Computed values

| crystal | space group | method | result |
|---|---|---|---|
| Ce1 K2 S4 U1 | P2/m, No. 10 | r2SCAN+rVV10 | local magnetic moment on Ce 1.05 μ_B; local magnetic moment on U 2.55 μ_B |
| Ag1 O6 Ru1 Te1 | P-31c, No. 163 | DFT (r2SCAN) | conduction-band effective mass parallel to the ab plane 1.5 mₑ; effective electron mass in the c direction 6.9 mₑ |
| As1 Bi2 P1 Y4 | P2/m, No. 10 | r2SCAN+rVV10 | imaginary part of the interband dielectric function at 3 eV 13; imaginary part of the interband dielectric function at 5 eV 9.4 |
| Ag8 Cu1 | C2/m, No. 12 | DFT (r2SCAN) | perceptual lightness L* 96; a* (CIELAB colour) 0.00; CIELAB b* 11; chroma (C*_ab) 11 |